Formula  Space group  measured  Theory  Result
Sr<sub>3</sub>MgPbSn  Pmc2<sub>1</sub>, #26  -  HSE06  calculated smallest direct band-gap energy E<sub>g</sub>,dir 0.21 eV; density 4.93 g/cm³
Cs<sub>2</sub>NiPdF<sub>6</sub>  Fm-3m, #225  -  PBE  formation energy per atom -1.97 eV per atom
BaOs<sub>2</sub>As<sub>2</sub>  I4/mmm, #139  -  r2SCAN+rVV10  density 10.39 g/cm³; formation energy ΔE<sub>cp</sub> relative to the most competing phases 163 meV atom⁻¹; cohesive energy of the solid 5.57 eV per atom; electronic DOS g(E<sub>F</sub>) 0.42 per eV per atom
Lu2CCl2  P-3m1  -  HSE06  net magnetization 0.00 μB/atom
Cs<sub>2</sub>TlSrBr<sub>5</sub>  C2/m, #12  -  r2SCAN  volume 48.0 Å³/atom
Li3PS4  P-43m  -  r2SCAN+rVV10  net magnetization 0.00 μB/atom
Cs<sub>3</sub>PdBr  Cmcm, #63  -  HSE06  calculated smallest direct band-gap energy E<sub>g</sub>,dir 1.04 eV
KMnNO<sub>4</sub>  R-3, #148  -  r2SCAN+U  formation energy per atom -1.03 eV per atom
Ti3B2  P4/mbm  -  r2SCAN  maximum on-site magnetic moment 0.87 μB; volume magnetization μ<sub>0M</sub> 0.00 T; unsigned degree of spin polarisation at E<sub>F</sub> 0.0 %; energy of the lowest non-ferromagnetic order relative to the ferromagnetic state -9 meV per magnetic atom
Mn<sub>3</sub>Fe<sub>2</sub>WO<sub>9</sub>  P6<sub>3</sub>cm, #185  -  r2SCAN  energy of the lowest non-ferromagnetic order relative to the ferromagnetic state -150 meV per magnetic atom
SrBiMnFeO6  R3  -  r2SCAN+U  formation energy per atom -2.04 eV per atom
indium trihydroxide (In(OH)<sub>3</sub>)  Cm, #8  -  r2SCAN+rVV10  volume 9.7 Å³/atom
vanadium(IV) carbide (VC)  P6<sub>3</sub>/mmc, #194  VC (NaCl type, Fm-3m): band gap 0 eV (a metal, no gap)  PBE  calculated bandgap 0.00 eV
Cu<sub>2</sub>AuAl  P4/nmm, #129  -  PBEsol, harmonic  lowest Γ-point optical phonon frequency (PBEsol, negative if imaginary) -46 cm-1; PBEsol maximum zone-center phonon frequency without the nonanalytic term 298 cm-1; lowest cell-doubling zone-boundary phonon frequency from PBEsol (imaginary frequencies given as negative) -27 cm-1; PBEsol minimum phonon frequency ω<sub>min</sub> (negative if imaginary, otherwise set to 0) -46 cm-1; PBEsol highest phonon frequency ω<sub>max</sub> 298 cm-1
Rb<sub>2</sub>LiAs<sub>7</sub>  Cm, #8  -  HSEsol  calculated bandgap 2.44 eV
V<sub>2</sub>Al(103) surface  I4/mmm, #139  -  r2SCAN  specific surface energy 2.22 J m-2
Ti2Rh  I4/mmm  Ti2Rh (phase not stated): band gap 0 eV (a metal, no gap)  PBE  calculated bandgap 0.00 eV
CrVO<sub>3</sub>(OH)  Pm, #6  -  r2SCAN+U+rVV10 fit to orders  magnon band width W<sub>mag</sub> (fit to spin configurations) 134 meV; Curie–Weiss temperature Θ<sub>CW</sub> from exchange parameters fitted to magnetic orderings 144 K; spin wave stiffness coefficient from exchange constants fitted to spin configurations 93 meV Å²
periclase (magnesium monoxide)  -  cohesive energy 242 kcal/mol (heat of vaporization)  AFQMC on cohesion (with the RPA's size correction)  AFQMC cohesive energy 5.18 eV per atom; correlation share of E<sub>coh</sub> 30 %
MnZn<sub>2</sub>As<sub>2</sub>  P-4m2, #115  -  r2SCAN linear response, mean field  T_N^MFA (linear response) 405 K
Rh<sub>3</sub>Te<sub>4</sub>  C2/m, #12  -  PBE  density 8.64 g/cm³; formation energy ΔE<sub>cp</sub> relative to the most competing phases -9 meV atom⁻¹; cohesive energy of the solid 4.20 eV per atom; electronic DOS g(E<sub>F</sub>) 0.56 per eV per atom
PbFCl-type calcium fluoride bromide  -  -  r2SCAN+rVV10  exfoliation energy normalised by in-plane area 16.7 meV/Å²
Lu<sub>2</sub>BiGaO<sub>6</sub>  Cmc2<sub>1</sub>, #36  -  HSE06  calculated smallest direct band-gap energy E<sub>g</sub>,dir 4.62 eV
Sr<sub>2</sub>MnZrO<sub>6</sub>  Fm-3m, #225  -  r2SCAN  volume magnetization μ<sub>0M</sub> 0.00 T
LuAgF<sub>4</sub>  Cm, #8  -  HSE06  volume 12.8 Å³/atom
beryllium carbonate (BeCO<sub>3</sub>)  Pma2, #28  -  PBE  net magnetization 0.00 μB/atom
NaZn<sub>4</sub>Sb<sub>3</sub>  R-3m, #166  -  r2SCAN  B<sub>0</sub> 36 GPa
Rb2PdSb2  Cmcm  -  r2SCAN  volume 36.2 Å³/atom
Na<sub>2</sub>CrMoO<sub>4</sub>  R-3m, #166  -  r2SCAN+U  calculated bandgap 2.52 eV
CuHgPS<sub>4</sub>  Pc, #7  -  DD-r2SCANH with spin-orbit coupling  calculated bandgap 1.99 eV
LiLuMo2O8  I-4  LiLuMo2O8 (scheelite-type, I41/a): band gap 3.58 eV  DD-r2SCANH with spin-orbit coupling  calculated bandgap 5.46 eV
NiMo<sub>2</sub>O<sub>7</sub>  P6<sub>3</sub>/mmc, #194  -  r2SCAN+U  density 2.96 g/cm³; formation energy ΔE<sub>cp</sub> relative to the most competing phases 36 meV atom⁻¹